Calculated properties

Calculations on the MoO2Cl2/Si2H6 thermal ALD process for Mo on Mo(110) (doses: 10 Pa for 2 s then 100 Pa for 10 s, with 5 s purges) with a mean-field microkinetic model on RPBE//rev-vdW-DF2 (worse than guessing on published processes) (remark: this model missed its lab check; some by-products' volatility is assumed; saturation is unsure, as dense layers rebuild the surface; no growth of Mo, with solid SiO2 favoured; that may be false, as this functional puts deposition too far uphill) yield a net GPC (Mo, 100 °C) of 0.00 atoms/nm², a net GPC (Mo, 200 °C) of 0.00 atoms/nm², a net GPC (Mo, 300 °C) of 0.00 atoms/nm² and a net GPC (Mo, 400 °C) of 0.0072 atoms/nm².